Relaxed structures from a DFT study of these cases:
- a Ga vacancy with added H near the interface of Si3N4 on the polar faces of Al0.25Ga0.75N
- a Ga vacancy near the interface of Si3N4 on the polar faces of Al0.25Ga0.75N

They can include metastable forms and reference structures, such as a clean host or a free molecule. Learned potentials proposed many of the starting structures, and made any amorphous part.

A periodic cell (Al20Ga54H22N146Si50, net moment 2 μB), relaxed in r2SCAN:
292
Lattice="11.4786 0 0 -0.4415 11.4701 0 -0.3003 -0.2072 23.7841" pbc="T T T"
H 7.257 10.326 0.01
N 10.197 1.201 0.468
N 0.042 6.63 0.535
N 9.174 4.408 0.676
N 6.989 1.981 0.775
N 3.832 2.715 0.834
N 0.75 3.522 0.834
N 6.089 5.026 0.766
N 2.125 8.897 0.828
N 10.561 9.68 0.807
N 4.303 11.081 0.774
N 1.636 0.416 0.934
N 3.102 5.802 0.933
N 8.301 7.367 0.907
N 5.239 8.039 0.896
N 7.464 10.424 0.994
Ga 8.739 2.498 1.238
Al 0.405 1.678 1.347
Ga 10.138 7.856 1.32
Al 9.247 10.966 1.3
Ga 6.535 0.28 1.42
Ga 3.358 0.893 1.433
Ga 5.688 3.188 1.397
Ga 10.95 4.87 1.397
Ga 7.835 5.57 1.442
Al 4.761 6.267 1.445
Ga 1.793 7.047 1.365
Al 0.839 10.186 1.4
Ga 2.578 4.097 1.455
Ga 6.983 8.63 1.525
Ga 3.901 9.329 1.486
N 8.787 2.513 3.246
N 9.224 10.934 3.217
N 0.358 1.753 3.26
N 10.963 4.84 3.305
N 10.1 7.836 3.276
N 0.861 10.072 3.311
N 6.523 0.206 3.364
N 3.49 0.951 3.379
N 5.661 3.316 3.354
N 2.575 4.053 3.401
N 7.823 5.54 3.361
N 4.822 6.324 3.365
N 1.737 7.108 3.358
N 6.942 8.609 3.43
N 3.897 9.318 3.41
Ga 1.682 0.443 3.909
Ga 10.097 1.24 3.927
Ga 6.997 2.01 3.932
Al 3.04 5.825 3.922
Ga 10.544 9.641 3.911
Ga 3.901 2.75 3.986
Ga 0.802 3.514 3.963
Ga 9.201 4.284 3.95
Al 6.086 5.052 3.971
Ga -0.033 6.605 3.982
Ga 8.326 7.339 3.963
Al 5.215 8.074 4.006
Al 2.138 8.85 3.982
Ga 7.449 10.427 3.951
Ga 4.342 11.14 4.03
N 2.998 5.837 5.846
N 1.693 0.456 5.882
N 10.099 1.224 5.877
N 6.99 1.95 5.904
N 3.894 2.743 5.929
N 0.774 3.535 5.918
N 9.252 4.294 5.9
N 6.103 5.035 5.855
N -0.023 6.549 5.921
N 8.32 7.353 5.887
N 5.186 8.123 5.887
N 2.166 8.845 5.883
N 10.535 9.64 5.862
N 7.413 10.445 5.897
N 4.368 11.123 5.984
Al 6.55 0.203 6.53
Ga 8.767 2.491 6.513
Ga 5.67 3.253 6.533
Ga 2.568 4.046 6.52
Al 10.984 4.802 6.521
Ga 7.872 5.556 6.496
Ga 4.773 6.313 6.514
Al 1.717 7.09 6.485
Ga 10.103 7.859 6.538
Ga 6.976 8.635 6.496
Al 3.891 9.358 6.52
Ga 0.828 10.135 6.507
Ga 9.212 10.898 6.5
Ga 3.451 0.957 6.561
Ga 0.382 1.73 6.554
N 6.527 0.207 8.439
N 11.002 4.774 8.418
N 7.809 5.533 8.43
N 1.728 7.092 8.378
N 10.069 7.809 8.413
N 6.933 8.616 8.443
N 3.917 9.322 8.415
N 9.068 11.034 8.407
N 3.413 0.99 8.529
N 0.421 1.691 8.534
N 8.763 2.495 8.46
N 5.627 3.271 8.493
N 2.612 3.999 8.483
N 4.822 6.306 8.475
N 0.904 10.197 8.483
H -0.022 9.857 8.768
Ga 9.203 4.32 9.02
Al 6.102 5.023 9.047
Ga -0.06 6.628 9.005
Ga 8.333 7.363 8.99
Al 5.22 8.08 9.025
Ga 10.106 1.232 9.134
Ga 6.984 1.99 9.09
Al 3.897 2.748 9.1
Ga 0.842 3.515 9.131
Ga 3.015 5.809 9.087
Ga 2.161 8.835 9.123
Ga 7.414 10.379 9.102
Ga 4.304 11.126 9.067
Al 1.712 0.457 9.184
N 9.199 4.319 10.95
N 6.13 5.003 10.945
N -0.009 6.654 10.939
N 8.34 7.39 10.909
N 5.211 8.088 10.915
N 3.902 2.766 11.003
N 2.964 5.847 11.039
N 4.265 11.05 11.012
N 1.683 0.447 11.107
N 10.071 1.291 11.073
N 7.042 1.983 11.066
N 0.819 3.495 11.136
N 2.175 8.822 11.095
N 7.44 10.416 11.064
Ga 10.973 4.877 11.515
Ga 10.097 7.898 11.536
Ga 6.464 0.172 11.595
Al 8.786 2.589 11.579
Ga 5.671 3.233 11.628
Ga 7.865 5.629 11.57
Ga 4.784 6.274 11.556
Ga 6.985 8.598 11.559
Al 3.934 9.268 11.608
Ga 3.481 0.974 11.711
Al 0.354 1.708 11.669
Al 1.671 7.081 11.676
N 10.559 9.784 11.71
Ga 2.604 4.062 11.783
Ga 9.096 11.066 11.856
Ga 0.996 10.14 11.972
H 0.234 1.517 13.246
H 3.718 1.132 13.292
N 6.093 0.031 13.43
N 8.938 2.957 13.389
N 10.802 5.212 13.448
N 6.979 8.293 13.449
N 8.086 5.788 13.493
N 5.013 6.116 13.455
N 9.993 7.805 13.46
N 1.402 7.174 13.551
N 4.07 8.696 13.562
N 5.571 3.153 13.726
N 2.952 4.286 13.658
N 9.008 0.025 13.839
H 6.545 3.402 13.941
H -0.008 4.544 13.867
Si 9.155 4.579 13.931
N 1.632 9.854 13.863
Si 8.391 7.433 13.999
Si 5.495 7.624 14.046
H 4.273 9.632 13.953
Si -0.2 6.85 14.111
Si 4.555 4.665 14.213
H 0.445 2.658 14.295
Si 2.405 8.348 14.334
H 9.313 10.997 14.382
Si 5.591 1.363 14.455
Si 6.943 11.211 14.505
Si 8.825 1.75 14.586
N 0.552 3.398 15.003
Si 2.174 3.907 15.121
Si 0.91 10.615 15.136
N 7.245 1.411 15.163
N 1.523 0.819 15.388
N 10.678 10.653 15.539
N 9.207 4.333 15.599
N 3.373 2.747 15.709
N 8.472 7.881 15.705
N 4.653 0.472 15.778
N 10.092 1.849 15.779
N 5.694 7.663 15.758
N 6.582 10.19 15.795
N 4.708 4.846 15.946
N -0.382 6.807 15.863
Si 10.62 3.469 16.029
N 2.814 8.047 16.02
Si -0.104 0.816 16.143
Si 3.023 1.189 16.151
H 9.043 5.123 16.209
N 1.95 5.263 16.246
Si 7.039 8.602 16.296
Si 9.807 7.598 16.748
Si 4.54 3.356 16.843
Si 4.379 7.934 16.758
N 1.289 10.032 16.772
Si 5.263 10.874 16.788
H 6.423 2.078 16.929
Si 0.5 5.763 17.005
Si 3.442 5.405 17.055
Si -0.365 10.208 17.164
N 4.247 9.581 17.396
N 11.074 4.22 17.469
Si 2.513 9.168 17.466
N 5.697 2.377 17.586
H 6.812 6.052 17.688
N 2.593 1.363 17.797
N 10.298 8.924 17.798
N -0.148 0.325 17.867
N 9.398 6.443 17.936
N 6.854 0.13 18.036
N 4.06 6.707 17.958
N 7.087 8.775 18.009
N 3.49 4.015 18.056
H 2.035 0.626 18.201
N 0.607 6.756 18.441
H 8.745 2.146 18.508
Si 7.928 5.998 18.645
Si 7.372 10.368 18.739
Si 2.669 2.744 18.797
Si 10.062 3.893 18.909
Si 5.917 1.287 19.014
N 9.642 2.213 18.983
N 8.354 4.435 19.194
Si 10.567 6.519 19.223
N 2.11 8.851 19.199
Si 10.359 0.692 19.283
N 8.977 10.678 19.365
Si 10.109 9.302 19.502
Si 6.502 8.131 19.574
Si 4.275 6.283 19.68
N 4.977 -0.054 19.811
N 1.292 3.033 19.823
Si 1.605 7.271 19.8
N 10.929 4.986 19.932
N 3.807 2.313 19.985
N 5.425 4.91 20.02
N 2.564 5.864 20.131
N 7.499 6.867 20.099
N 4.895 7.929 20.129
N 6.4 2.485 20.234
N 9.901 7.774 20.172
N 6.638 9.76 20.174
Si 7.11 4.054 20.295
N 2.141 0.323 20.366
Si 1.718 10.068 20.441
Si 1.123 4.659 20.471
N -0.028 9.893 20.456
Si 4.894 3.378 20.615
Si 3.773 0.75 20.652
Si 4.782 9.743 20.659
Si 1.126 1.601 20.91
N 10.986 0.939 20.999
H -0.387 10.709 20.97
Si 8.695 7.377 21.323
N 0.705 7.373 21.418
H 0.164 8.237 21.377
N 3.138 9.882 21.533
Si 7.261 10.1 21.773
N 8.365 0.29 22.011
N 7.348 4.328 22.034
N 0.773 4.832 22.183
N 9.546 6.033 22.214
N 8.208 8.753 22.172
H 7.56 0.836 22.342
N 4.072 0.947 22.331
N 4.507 3.653 22.27
N 5.531 10.155 22.262
Si 9.805 1.261 22.375
N 1.667 2.301 22.394
N 10.107 3.041 22.374
H 5.472 6.145 22.396
Si -0.163 6.245 22.502
Si 8.957 4.408 22.687
Si 5.764 4.755 22.799
Si 4.049 10.833 22.811
Si 3.422 2.417 22.898
Si 0.369 3.353 22.896
H 1.902 8.669 23.591
H 10.209 9.449 23.567
H 7.943 7.311 23.68
H 4.962 7.886 23.659

A periodic cell (Al20Ga54H22N146Si50, charge +1, net moment 3 μB), relaxed in r2SCAN:
292
Lattice="11.4786 0 0 -0.4415 11.4701 0 -0.3003 -0.2072 23.7841" pbc="T T T"
H 7.252 10.321 0.011
N 10.196 1.202 0.466
N 0.041 6.63 0.535
N 9.173 4.408 0.676
N 6.987 1.981 0.771
N 3.831 2.716 0.834
N 0.749 3.522 0.834
N 6.087 5.026 0.767
N 2.125 8.897 0.826
N 10.56 9.68 0.805
N 4.301 11.082 0.773
N 1.635 0.418 0.938
N 8.299 7.367 0.907
N 5.237 8.04 0.895
N 3.095 5.8 0.958
N 7.462 10.423 0.993
Ga 8.736 2.498 1.24
Al 0.4 1.679 1.348
Ga 10.133 7.857 1.321
Al 9.245 10.966 1.299
Ga 6.535 0.281 1.421
Ga 3.36 0.893 1.437
Ga 5.689 3.186 1.4
Ga 10.947 4.87 1.399
Ga 7.835 5.57 1.444
Al 4.771 6.27 1.448
Ga 1.78 7.056 1.372
Al 0.836 10.184 1.4
Ga 2.571 4.082 1.461
Ga 6.982 8.63 1.527
Ga 3.901 9.331 1.487
N 8.786 2.511 3.245
N 9.223 10.933 3.216
N 0.358 1.751 3.26
N 10.962 4.838 3.306
N 10.099 7.834 3.276
N 0.86 10.072 3.31
N 6.522 0.205 3.364
N 3.488 0.95 3.38
N 5.66 3.314 3.356
N 2.574 4.053 3.403
N 7.821 5.539 3.362
N 4.818 6.322 3.365
N 1.737 7.105 3.358
N 6.94 8.606 3.432
N 3.896 9.317 3.41
Ga 1.681 0.442 3.912
Ga 10.095 1.237 3.927
Ga 6.997 2.007 3.933
Al 3.039 5.824 3.929
Ga 10.542 9.64 3.91
Ga 3.902 2.747 3.989
Ga 0.799 3.512 3.965
Ga 9.199 4.282 3.951
Al 6.085 5.05 3.972
Ga -0.036 6.603 3.983
Ga 8.325 7.337 3.964
Al 5.213 8.074 4.007
Al 2.138 8.85 3.983
Ga 7.448 10.425 3.95
Ga 4.342 11.138 4.03
N 1.692 0.453 5.884
N 10.099 1.222 5.876
N 6.989 1.948 5.906
N 3.893 2.74 5.932
N 0.774 3.533 5.92
N 9.251 4.292 5.901
N 6.101 5.032 5.857
N 2.996 5.834 5.851
N -0.023 6.546 5.922
N 8.32 7.35 5.888
N 5.184 8.119 5.888
N 2.164 8.841 5.884
N 10.534 9.638 5.861
N 7.412 10.442 5.898
N 4.366 11.12 5.984
Al 6.549 0.199 6.528
Ga 8.766 2.488 6.512
Ga 5.669 3.25 6.532
Ga 2.566 4.042 6.521
Al 10.982 4.799 6.521
Ga 7.871 5.554 6.495
Ga 4.772 6.31 6.516
Al 1.716 7.087 6.487
Ga 10.102 7.858 6.537
Ga 6.975 8.632 6.494
Al 3.89 9.355 6.52
Ga 0.827 10.131 6.507
Ga 9.212 10.896 6.496
Ga 3.45 0.953 6.56
Ga 0.381 1.726 6.553
N 6.526 0.201 8.44
N 11 4.771 8.42
N 7.808 5.529 8.431
N 1.728 7.086 8.383
N 10.068 7.804 8.414
N 6.931 8.611 8.443
N 3.915 9.317 8.416
N 9.068 11.031 8.405
N 3.412 0.985 8.531
N 0.42 1.687 8.535
N 8.763 2.49 8.46
N 5.627 3.266 8.497
N 2.611 3.993 8.489
N 4.819 6.301 8.48
N 0.902 10.192 8.485
H -0.024 9.852 8.768
Ga 9.201 4.315 9.016
Al 6.102 5.019 9.045
Ga -0.061 6.623 9.004
Ga 8.331 7.359 8.986
Al 5.219 8.076 9.022
Ga 10.106 1.228 9.131
Ga 6.985 1.983 9.084
Al 3.896 2.741 9.096
Ga 0.838 3.509 9.125
Ga 3.014 5.803 9.085
Ga 2.159 8.831 9.12
Ga 7.414 10.373 9.095
Ga 4.304 11.121 9.063
Al 1.71 0.452 9.182
N 9.197 4.314 10.948
N 6.129 4.999 10.949
N -0.01 6.648 10.94
N 8.338 7.385 10.908
N 5.209 8.08 10.916
N 3.903 2.757 11.008
N 4.265 11.043 11.011
N 1.683 0.442 11.11
N 10.071 1.288 11.073
N 7.042 1.976 11.065
N 0.82 3.491 11.141
N 2.964 5.835 11.052
N 2.174 8.813 11.096
N 7.442 10.409 11.059
Ga 10.968 4.873 11.511
Ga 4.788 6.27 11.55
Ga 10.095 7.893 11.532
Ga 6.467 0.163 11.585
Al 8.787 2.584 11.576
Ga 5.677 3.226 11.613
Ga 7.868 5.625 11.566
Ga 6.985 8.594 11.554
Al 3.932 9.261 11.604
Ga 3.482 0.959 11.709
Al 0.352 1.703 11.669
Al 1.667 7.076 11.673
N 10.558 9.778 11.703
Ga 2.606 4.046 11.754
Ga 9.096 11.061 11.846
Ga 0.994 10.133 11.963
H 3.723 1.127 13.291
H 0.237 1.533 13.251
N 6.107 0.019 13.424
N 8.932 2.955 13.389
N 10.789 5.212 13.445
N 6.974 8.29 13.447
N 8.072 5.784 13.494
N 4.999 6.112 13.462
N 9.989 7.803 13.459
N 1.408 7.148 13.558
N 4.065 8.689 13.562
N 5.582 3.145 13.743
N 2.981 4.26 13.685
N 9.021 0.018 13.834
H 6.564 3.385 13.934
H -0.025 4.542 13.861
Si 9.144 4.576 13.931
N 1.62 9.835 13.861
Si 8.388 7.431 13.999
Si 5.491 7.63 14.048
H 4.266 9.626 13.95
Si -0.21 6.845 14.11
Si 4.605 4.658 14.236
H 0.449 2.674 14.293
Si 2.403 8.339 14.337
Si 5.623 1.349 14.444
H 9.328 10.991 14.375
Si 6.959 11.196 14.499
Si 8.835 1.741 14.579
N 0.544 3.415 15.004
Si 0.907 10.609 15.133
N 7.258 1.398 15.161
Si 2.143 3.945 15.158
N 1.529 0.818 15.376
N 10.678 10.657 15.539
N 9.196 4.335 15.601
N 3.336 2.788 15.729
N 8.47 7.88 15.704
N 4.657 0.5 15.764
N 10.098 1.853 15.774
N 5.693 7.662 15.759
N 6.581 10.187 15.793
N -0.385 6.81 15.863
Si 10.608 3.476 16.034
N 4.729 4.851 15.96
N 2.814 8.045 16.024
Si -0.103 0.818 16.14
Si 3.027 1.189 16.128
H 9.03 5.129 16.207
N 1.953 5.29 16.257
Si 7.038 8.6 16.299
Si 9.804 7.602 16.75
Si 4.381 7.946 16.76
N 1.288 10.035 16.768
Si 5.27 10.884 16.785
H 6.435 2.082 16.931
Si 4.562 3.371 16.859
Si 0.489 5.777 17.013
Si 3.45 5.422 17.065
Si -0.365 10.211 17.164
N 4.243 9.597 17.383
N 11.077 4.228 17.469
Si 2.51 9.174 17.468
N 5.702 2.377 17.584
H 6.816 6.053 17.688
N 2.6 1.374 17.777
N 10.297 8.929 17.797
N -0.138 0.333 17.865
N 9.401 6.447 17.94
N 6.854 0.135 18.033
N 3.49 4.016 18.047
N 4.069 6.717 17.963
N 7.084 8.777 18.01
H 1.977 0.662 18.137
N 0.605 6.764 18.445
H 8.742 2.153 18.517
Si 7.93 6.002 18.648
Si 7.373 10.371 18.738
Si 2.671 2.742 18.8
Si 10.063 3.898 18.912
Si 5.918 1.285 19.022
N 9.647 2.218 18.976
N 8.358 4.438 19.196
Si 10.567 6.525 19.23
N 2.114 8.855 19.196
Si 10.361 0.697 19.282
N 8.979 10.684 19.358
Si 10.109 9.307 19.503
Si 6.505 8.136 19.579
Si 4.281 6.292 19.69
N 4.981 -0.054 19.81
N 1.299 3.037 19.822
Si 1.606 7.277 19.802
N 10.934 4.99 19.933
N 3.822 2.311 19.97
N 5.424 4.911 20.014
N 2.567 5.867 20.125
N 7.5 6.869 20.101
N 4.897 7.935 20.134
N 6.405 2.488 20.233
N 9.899 7.781 20.175
N 6.641 9.765 20.175
Si 7.115 4.056 20.297
N 2.143 0.331 20.35
Si 1.719 10.075 20.435
Si 1.127 4.663 20.473
N -0.026 9.898 20.452
Si 3.774 0.749 20.649
Si 4.898 3.379 20.617
Si 4.784 9.747 20.663
Si 1.126 1.602 20.909
N 10.988 0.943 20.996
H -0.386 10.711 20.969
Si 8.695 7.381 21.327
N 0.707 7.375 21.416
H 0.169 8.241 21.378
N 3.137 9.891 21.529
Si 7.262 10.105 21.775
N 8.365 0.295 22.008
N 7.347 4.331 22.034
N 0.78 4.835 22.185
N 9.548 6.034 22.213
N 8.207 8.757 22.174
N 4.072 0.952 22.326
N 4.503 3.657 22.268
N 5.53 10.158 22.261
H 7.562 0.837 22.351
Si 9.804 1.263 22.376
N 1.667 2.301 22.392
N 10.109 3.044 22.372
H 5.469 6.144 22.394
Si -0.163 6.247 22.503
Si 8.958 4.41 22.689
Si 5.765 4.755 22.801
Si 4.049 10.837 22.811
Si 3.422 2.418 22.899
Si 0.368 3.354 22.896
H 1.901 8.669 23.589
H 10.205 9.448 23.565
H 7.939 7.31 23.68
H 4.964 7.889 23.658

A periodic cell (Al20Ga54H22N146Si50, charge -2), relaxed in r2SCAN:
292
Lattice="11.4786 0 0 -0.4415 11.4701 0 -0.3003 -0.2072 23.7841" pbc="T T T"
H 7.257 10.331 0.006
N 10.197 1.2 0.463
N 0.042 6.63 0.534
N 9.173 4.408 0.673
N 6.988 1.981 0.761
N 3.831 2.716 0.829
N 0.75 3.522 0.831
N 6.091 5.026 0.762
N 2.126 8.898 0.821
N 10.562 9.682 0.801
N 4.303 11.081 0.769
N 1.636 0.417 0.912
N 3.104 5.804 0.917
N 8.303 7.371 0.906
N 5.241 8.041 0.891
N 7.465 10.426 0.988
Ga 8.736 2.498 1.246
Al 0.408 1.676 1.349
Ga 10.14 7.861 1.329
Al 9.248 10.967 1.305
Ga 6.535 0.283 1.425
Ga 3.354 0.893 1.437
Ga 5.689 3.186 1.401
Ga 10.951 4.87 1.399
Ga 7.836 5.573 1.444
Al 4.761 6.269 1.445
Ga 1.797 7.049 1.367
Al 0.841 10.191 1.4
Ga 2.582 4.102 1.456
Ga 6.984 8.635 1.528
Ga 3.901 9.331 1.489
N 8.788 2.518 3.24
N 9.227 10.941 3.21
N 0.361 1.757 3.251
N 10.965 4.844 3.302
N 10.104 7.844 3.277
N 0.865 10.08 3.299
N 6.524 0.212 3.36
N 3.491 0.957 3.37
N 5.663 3.322 3.351
N 2.578 4.061 3.396
N 7.824 5.546 3.357
N 4.823 6.33 3.36
N 1.741 7.112 3.35
N 6.944 8.614 3.426
N 3.898 9.323 3.404
Ga 1.684 0.446 3.93
Ga 10.101 1.243 3.94
Ga 6.999 2.013 3.945
Al 3.042 5.832 3.934
Ga 10.553 9.661 3.933
Ga 3.902 2.753 3.995
Ga 0.806 3.515 3.971
Ga 9.202 4.286 3.957
Al 6.087 5.059 3.976
Ga -0.027 6.61 3.982
Ga 8.328 7.347 3.966
Al 5.215 8.083 4.012
Al 2.137 8.86 3.995
Ga 7.455 10.436 3.968
Ga 4.341 11.147 4.042
N 3.003 5.847 5.847
N 1.692 0.474 5.87
N 10.102 1.238 5.867
N 6.991 1.96 5.902
N 3.898 2.755 5.928
N 0.778 3.551 5.916
N 9.255 4.306 5.896
N 6.109 5.047 5.855
N -0.022 6.558 5.919
N 8.33 7.361 5.888
N 5.191 8.133 5.883
N 2.172 8.845 5.872
N 10.54 9.66 5.86
N 7.41 10.454 5.893
N 4.362 11.134 5.981
Al 6.548 0.209 6.545
Ga 8.774 2.492 6.532
Ga 5.673 3.261 6.545
Ga 2.573 4.056 6.532
Al 10.988 4.809 6.525
Ga 7.879 5.565 6.502
Ga 4.778 6.33 6.525
Al 1.726 7.109 6.494
Ga 10.116 7.885 6.478
Ga 6.978 8.655 6.507
Al 3.885 9.368 6.539
Ga 3.439 0.963 6.587
Ga 0.383 1.732 6.566
Ga 0.835 10.152 6.611
Ga 9.211 10.92 6.586
N 6.503 0.229 8.438
N 10.999 4.81 8.417
N 7.834 5.572 8.434
N 1.739 7.106 8.378
N 10.086 7.827 8.399
N 6.949 8.63 8.443
N 3.956 9.325 8.418
N 9.125 10.976 8.441
N 3.43 1.044 8.538
N 0.423 1.713 8.524
N 8.765 2.53 8.46
N 5.641 3.303 8.496
N 2.618 4.025 8.487
N 4.836 6.326 8.479
N 0.993 10.232 8.467
H 10.3 8.783 8.718
Ga 9.207 4.319 9.033
Ga -0.012 6.62 9.038
Ga 8.304 7.38 9.027
Al 5.236 8.107 9.037
Ga 10.096 1.168 9.096
Ga 6.995 1.996 9.086
Al 3.907 2.776 9.106
Ga 0.841 3.516 9.126
Al 6.119 5.047 9.051
Ga 3.024 5.836 9.093
Ga 2.128 8.907 9.111
Ga 7.463 10.432 9.07
Ga 4.292 11.143 9.058
Al 1.702 0.419 9.16
N 6.143 5.028 10.943
N 8.37 7.411 10.933
N 5.226 8.104 10.928
N 10.084 1.322 11.047
N 3.918 2.796 11.013
N 9.2 4.329 10.959
N 2.97 5.864 11.044
N -0.015 6.677 10.956
N 7.445 10.425 11.043
N 4.272 11.066 11.012
N 1.72 0.497 11.117
N 7.047 1.993 11.066
N 0.823 3.523 11.125
N 2.189 8.829 11.097
Ga 10.971 4.898 11.517
N 10.588 9.81 11.522
Ga 6.49 0.167 11.585
Al 0.359 1.727 11.644
Al 8.801 2.58 11.577
Ga 5.693 3.255 11.628
Ga 7.881 5.647 11.579
Ga 4.792 6.292 11.554
Ga 10.128 8 11.619
Ga 7.005 8.624 11.57
Al 3.93 9.283 11.607
Ga 3.502 0.992 11.677
Al 1.672 7.107 11.679
Ga 9.195 11.013 11.685
Ga 2.601 4.08 11.775
Ga 0.917 10.147 11.86
H 0.243 1.587 13.232
H 3.916 1.203 13.317
N 6.08 -0.032 13.413
N 8.93 2.943 13.395
N 10.799 5.185 13.456
N 8.057 5.755 13.505
N 4.997 6.115 13.458
N 9.985 7.761 13.525
N 6.985 8.272 13.461
N 1.398 7.158 13.564
N 4.069 8.688 13.571
N 5.569 3.169 13.708
N 2.943 4.272 13.663
N 8.977 0.038 13.846
H -0.016 4.508 13.855
Si 9.143 4.559 13.929
N 1.639 9.849 13.862
H 6.538 3.398 13.956
Si 8.395 7.396 14.011
Si 5.491 7.619 14.042
H 4.272 9.628 13.951
Si -0.211 6.826 14.12
Si 4.553 4.656 14.199
H 0.434 2.652 14.293
Si 2.392 8.352 14.326
H 9.292 10.983 14.321
Si 5.507 1.319 14.374
Si 6.93 11.206 14.497
Si 8.792 1.72 14.575
N 0.547 3.375 15.023
N 7.185 1.406 15.132
Si 2.167 3.89 15.121
Si 0.902 10.597 15.122
N 1.504 0.806 15.387
N 10.671 10.632 15.547
N 9.202 4.329 15.605
N 3.362 2.725 15.711
N 8.458 7.848 15.728
N 4.621 0.435 15.772
N 10.063 1.836 15.788
N 5.686 7.647 15.763
N 6.57 10.178 15.795
N 4.704 4.827 15.942
N -0.378 6.782 15.884
Si 10.605 3.452 16.029
N 2.805 8.035 16.029
Si -0.128 0.801 16.126
Si 3.005 1.165 16.148
H 9.054 5.133 16.199
N 1.948 5.241 16.26
Si 7.03 8.59 16.29
Si 9.807 7.582 16.748
Si 4.535 3.334 16.829
Si 4.371 7.922 16.756
N 1.289 10.036 16.783
Si 5.249 10.858 16.77
H 6.389 2.03 16.886
Si 0.498 5.743 17.01
Si 3.447 5.387 17.052
Si -0.364 10.2 17.162
N 4.246 9.565 17.409
N 11.064 4.202 17.476
Si 2.509 9.158 17.457
N 5.692 2.35 17.57
H 6.809 6.045 17.693
N 2.582 1.349 17.8
N 10.304 8.912 17.803
N -0.16 0.317 17.868
N 6.854 0.116 18.033
N 9.398 6.436 17.95
N 4.061 6.689 17.96
N 7.082 8.763 18.011
N 3.499 3.998 18.056
H 2.002 0.623 18.192
H 8.76 2.131 18.466
N 0.607 6.735 18.455
Si 7.926 5.992 18.647
Si 7.368 10.355 18.733
Si 2.663 2.733 18.791
Si 10.055 3.882 18.908
Si 5.923 1.274 18.997
N 9.627 2.201 18.994
N 8.348 4.427 19.195
Si 10.565 6.508 19.229
N 2.107 8.839 19.202
Si 10.353 0.681 19.279
N 8.972 10.664 19.372
Si 10.109 9.292 19.5
Si 6.498 8.124 19.571
Si 4.272 6.274 19.676
N 4.975 -0.057 19.809
N 1.284 3.025 19.819
Si 1.605 7.261 19.802
N 10.918 4.972 19.939
N 3.788 2.312 19.996
N 5.424 4.903 20.021
N 2.564 5.853 20.138
N 7.496 6.861 20.103
N 4.892 7.92 20.132
N 6.389 2.478 20.223
N 9.902 7.767 20.179
N 6.633 9.753 20.173
Si 7.104 4.043 20.291
N 2.137 0.315 20.37
Si 1.716 10.059 20.438
Si 1.116 4.649 20.469
N -0.03 9.885 20.46
Si 3.769 0.746 20.649
Si 4.887 3.371 20.609
Si 4.779 9.74 20.655
Si 1.122 1.595 20.907
N 10.983 0.933 21
H -0.389 10.702 20.971
Si 8.692 7.372 21.323
N 0.706 7.366 21.424
H 0.166 8.231 21.381
N 3.137 9.877 21.532
Si 7.258 10.095 21.769
N 8.363 0.284 22.012
N 7.347 4.317 22.031
N 0.77 4.828 22.182
N 9.543 6.028 22.216
N 8.204 8.748 22.17
N 4.07 0.943 22.328
N 4.508 3.648 22.267
N 5.529 10.152 22.258
H 7.564 0.822 22.37
Si 9.804 1.256 22.377
N 1.666 2.299 22.389
N 10.106 3.037 22.373
H 5.477 6.137 22.389
Si -0.165 6.241 22.506
Si 8.956 4.403 22.687
Si 5.765 4.748 22.797
Si 4.048 10.83 22.81
Si 3.421 2.414 22.896
Si 0.369 3.349 22.896
H 1.904 8.669 23.584
H 10.207 9.449 23.561
H 7.948 7.317 23.679
H 4.964 7.889 23.655
